First-principles data

HSE06 on r2SCAN geometries run on indium gallium oxide (amorphous, 3 In per 1 Ga), In atom (bonded to 5 O at 2.12 to 2.22 Å) (the lower in coupling of 2 such), defect-free, quenched sample 8 (remark: such values missed their lab check, which had only other elements; a learned potential made the glass) finished: ¹¹⁵In nuclear quadrupole coupling constant (C_Q) = -142 MHz